Computed values

GAM run on LaYOs2Ge2Si4 in Amm2 finished: density of states within about 0.2 eV of the Fermi energy = 0.419 states/eV per atom
hybrid DFT (HSE06) run on Pb5HgSe6 in C2/m finished: theoretical electronic band gap = 0.6 eV
PET-MAD-S 1.6 (machine-learned potential) run on Fr2BaPbF6 in R3 (remark: doubtful) finished: mixing enthalpy with respect to R3c FrPbF3 and R3c FrBaF3 = 5.065 meV per atom
hybrid DFT (HSE06) run on SrZn2Pd3 in P6/mmm finished: density of states within about 0.4 eV of the Fermi energy = 0.292 states/eV per atom, Voigt–Reuss–Hill shear modulus = 45.06 GPa, VRH Young's modulus = 116.2 GPa, C11 = 143.5 GPa, C12 = 51.47 GPa, C13 = 66.02 GPa